Simulation summary

With r2SCAN+rVV10, we obtain for the (0001) surface of Nb₄W₉Se₂₆ in P6̄2c, hexagonal a work function of 5.57 eV.
Calculations on Zn2BPN4 in I-4 with TASK yield a TASK-calculated energy separation between the lowest direct gap and the fundamental gap of 0.33 eV.
Calculations on BiInO₃ in Pna2₁, orthorhombic with HSEsol yield a formation energy per atom of -1.41 eV/atom.
Calculations on GaAs with an optimally tuned hybrid (PBE-based, with a spin-orbit correction) yield an excess of the minimum direct energy gap over Eg as predicted by the optimally tuned hybrid of 0.00 eV.
With r2SCAN meta-GGA, we obtain for Y14H3O14F11 in R3 a magnetic moment per atom of 0.00 μ_B/atom.
With r2SCAN meta-GGA, we obtain for the (01-11) surface of Al2TeO6 in P321 (remark: may be polar) a surface formation energy of 1.46 J m-2.
With r2SCAN meta-GGA, we obtain for EuY₁₇Ga₅SiO₃₆ in Cm, monoclinic (remark: the magnetic order is undecided) a magnetic moment per atom of 0.12 μ_B/atom.
Calculations on the (110) surface of VO₂F in P4/n, tetragonal with r2SCAN+rVV10 yield a valence band maximum below the vacuum level of 8.81 eV.
With r2SCAN meta-GGA, we obtain for LiMn₆Ge₆ in P6/mmm, hexagonal a computed electronic band gap of 0.00 eV.
With r2SCAN meta-GGA, we obtain for TaW₂Ge in P4/nmm, tetragonal a volume of 16.2 Å³ per atom.
With r2SCAN meta-GGA, we obtain for Sr₁₆PtTe₁₅O₆₄ in P2, monoclinic a volume of 15.4 Å³ per atom.
With r2SCAN+rVV10, we obtain for KPb₁₄RuO₁₆ in P4mm, tetragonal (remark: the magnetic order is undecided) a magnetic moment per atom of 0.09 μ_B/atom.
Calculations on RbNaCu₂O₄ in Pnma, orthorhombic with HSE06 hybrid DFT yield a computed smallest direct band-gap energy Eg,dir of 3.14 eV.
Calculations on Ba₂W₃S₈ in P321, trigonal with r2SCAN+rVV10 yield a formation energy per atom of -1.27 eV/atom.
Calculations on the (10-2) surface of Mg3Cu2 in C2/m with DFT-LDA yield a surface formation energy of 0.97 J m-2.
Calculations on Li₈Ag₃₂IF₃₉ in P4, tetragonal with r2SCAN meta-GGA yield a density of 6.77 g/cc, an E_compound − E_competing phases of 33 meV atom⁻¹ and a cohesive energy Ec of 3.26 eV/atom.